Simulation summary

compound, space group, case, functional, remark, result
monoclinic AgMgGaSe₃, Cm, valence-band holes, HSE06 with spin–orbit coupling, -, maximum power factor divided by relaxation time at 300 K 13 ×10¹⁰ W/(m K² s); maximum power factor divided by relaxation time at 600 K 26 ×10¹⁰ W/(m K² s); maximum power factor divided by relaxation time at 900 K 36 ×10¹⁰ W/(m K² s)
monoclinic AgV₃O₈, P2₁/m, valence-band holes, r2SCAN with spin–orbit coupling, "The undoped crystal's own electrons and holes change the coefficient by 10 μV/K or more up to 10¹⁸ per cm³ at 600 K and up to 10²⁰ at 900 K, and the second set's often at heavier doping and lower temperature too. Those values, of which some even have their sign reversed, hang on the gap, and on giving electrons and holes the same relaxation time. r2SCAN usually makes a gap too narrow. HSE06 gives these bands a gap of 2.04 eV; The holes are so heavy that they may hop rather than move in bands, which the calculation assumes", maximum power factor divided by relaxation time at 300 K 8.8 ×10¹⁰ W/(m K² s); maximum power factor divided by relaxation time at 600 K 8.0 ×10¹⁰ W/(m K² s); maximum power factor divided by relaxation time at 900 K 7.0 ×10¹⁰ W/(m K² s)
K2MgCl4, I4/mmm, holes, HSE06 with spin–orbit coupling, -, maximum power factor divided by relaxation time at 300 K 11 ×10¹⁰ W/(m K² s); maximum power factor divided by relaxation time at 600 K 21 ×10¹⁰ W/(m K² s); maximum power factor divided by relaxation time at 900 K 24 ×10¹⁰ W/(m K² s)
InGa2As3, Cc, holes, r2SCAN with spin–orbit coupling, "The undoped crystal's own electrons and holes change the coefficient by 10 μV/K or more up to 10¹⁸ per cm³ at 900 K, and the second set's often at heavier doping and lower temperature too. Those values hang on the gap, and on giving electrons and holes the same relaxation time. r2SCAN usually makes a gap too narrow. HSE06 gives these bands a gap of 0.91 eV", maximum power factor divided by relaxation time at 300 K 7.9 ×10¹⁰ W/(m K² s); maximum power factor divided by relaxation time at 600 K 28 ×10¹⁰ W/(m K² s); maximum power factor divided by relaxation time at 900 K 53 ×10¹⁰ W/(m K² s)
tetragonal BeCdGe₂P₄, I4̄, valence-band holes, HSE06 with spin–orbit coupling, -, largest ratio of power factor to scattering time at 300 K with a thermopower of at least 100 μV/K in magnitude 9.4 ×10¹⁰ W/(m K² s); largest ratio of power factor to scattering time at 600 K with a thermopower of at least 100 μV/K in magnitude 43 ×10¹⁰ W/(m K² s)
orthorhombic Ag₂SnSiTe₄, Fmm2, conduction-band electrons, HSE06 with spin–orbit coupling, -, maximum power factor divided by relaxation time at 300 K 18 ×10¹⁰ W/(m K² s); maximum power factor divided by relaxation time at 600 K 58 ×10¹⁰ W/(m K² s); maximum power factor divided by relaxation time at 900 K 87 ×10¹⁰ W/(m K² s)
chalcostibite copper antimony disulphide, Pnma, conduction-band electrons, HSE06 with spin–orbit coupling, -, maximum power factor divided by relaxation time at 300 K 30 ×10¹⁰ W/(m K² s); maximum power factor divided by relaxation time at 600 K 67 ×10¹⁰ W/(m K² s); maximum power factor divided by relaxation time at 900 K 93 ×10¹⁰ W/(m K² s)
Ga2Se5, I4/m, electrons, HSE06 with spin–orbit coupling, -, maximum power factor divided by relaxation time at 300 K 19 ×10¹⁰ W/(m K² s); maximum power factor divided by relaxation time at 600 K 50 ×10¹⁰ W/(m K² s); maximum power factor divided by relaxation time at 900 K 75 ×10¹⁰ W/(m K² s)